DFT results

## Heusler Co2TiSi
r²SCAN results
maximum local magnetic moment: 1.17 μB
magnetic polarization J: 0.50 T
magnitude of the spin polarization at the Fermi level: 100 %
E(lowest non-FM order) − E(FM): 144 meV per magnetic atom
experimental value: saturation moment per atom 0.49 μB (L2_1)

## MnNi3Be2 (space group P4/mmm)
r²SCAN results
maximum local magnetic moment: 3.58 μB
magnetic polarization J: 0.00 T
magnitude of the spin polarization at the Fermi level: 0.0 %
E(lowest non-FM order) − E(FM): -248 meV per magnetic atom

## tetragonal Ir5Pt4Pb (space group P4/mmm, #123)
PBE results
E_f: 0.0 eV/atom

## rhombohedral BaMn(CO3)2 (space group R-3m, #166)
r2SCAN+U results
V/N: 13 Å3/atom

## trigonal K2ThF6 (space group P-31m, #162)
PBE0 results
V/N: 21 Å3/atom

## YbZr2O5 (space group Cmcm)
HSE06 results
computed band gap: 1.6 eV

## trigonal OsCl4 (space group P-31m, #162)
r²SCAN results
V/N: 26 Å3/atom

## OsTeSe (space group Pca21)
r²SCAN results
E_f: -0.2 eV/atom

## orthorhombic Ba2MnSb2 (space group Ibam, #72)
r2SCAN+rVV10 results
V/N: 36 Å3/atom

## LiTi3As2Te2 (space group R-3m)
r2SCAN+rVV10 results
density: 5.82 g/cm^3
E_coh: 4.42 eV/atom
Fermi-level density of states: 0.38 per eV per atom

## cubic AgIn5S8
r²SCAN results
E_f: -0.7 eV/atom

## trigonal MnCo4Ga (space group P3m1, #156)
r²SCAN results
density: 8.60 g/cm^3
decomposition energy (negative if stable): -12 meV atom⁻¹
E_coh: 4.33 eV/atom
Fermi-level density of states: 0.21 per eV per atom

## Ti4Ta2Ni7 (space group R-3m)
r²SCAN results
E_f: -0.3 eV/atom

## rhombohedral CsPF6 (space group R-3m, #166)
GW (G0W0 from r2SCAN) results
computed band gap: 13.1 eV

## tetragonal CoPt5P (space group P4/mmm, #123), double counting: fixed, kelvin: 600
PBEsol+DMFT at 600 K with a fixed double counting, paramagnetic results
computed paramagnetic-phase band gap from dynamical mean-field theory: 0.0 eV
m*/m_band (DMFT): 4.7
Sommerfeld coefficient γ per formula unit from DMFT: 113.4 mJ/(mol K²)
largest persistent on-site moment along one axis in the paramagnetic DMFT solution: 1.7 μB
max. local √⟨m_z²⟩ (DMFT): 1.94 μB

## tetragonal YRu4Sn6 (space group I-42m, #121)
r²SCAN results
bulk modulus K: 131 GPa